Computed values

Crystal, Symmetry, Theory, Result
Y₂RuAl₃, "P6₃/mmc, No. 194", r2SCAN meta-GGA, plasma frequency 2.43 eV; root mean square (RMS) electron velocity on the Fermi surface 2.98 ×10⁵ m/s; resistivity–mean free path product (ρλ) 26.6 ×10⁻¹⁶ Ω m²; lowest plasma frequency ωp 2.03 eV; largest principal value of ωp 2.61 eV; figure of merit ρλ along the optimal transport axis 23.5 ×10⁻¹⁶ Ω m²
ZnGa2S4, P-42m, r2SCAN meta-GGA, band center ε_3p − E_VBM of occupied S states -2.40 eV